First-principles data

## amorphous InGaZnO4 of low density (4.75 g/cm³), metal with a share of the trapped electrons at interstitial H (charge -1; with two electrons trapped on metals)
r2SCAN ΔSCF results
remark: not checked against measurements; a learned potential made the glass; some sites may ionize in a larger cell; most sites include a lasting rearrangement of the glass; most sites are probably less stable than at charge +1
1σ of the Ga 2p CLS (N = 5 sites with Ga as that atom): 0.25 eV

## amorphous InGaZnO_x (In/Ga/Zn molar ratio 1/3/6), nearest metal to an H on metal at an O vacancy holding one H (charge +1)
r2SCAN ΔSCF results
remark: not checked against measurements; a learned potential made the glass; some sites include a lasting rearrangement of the glass
1σ of the Ga 2p CLS (N = 8 sites with Ga as that atom): 0.26 eV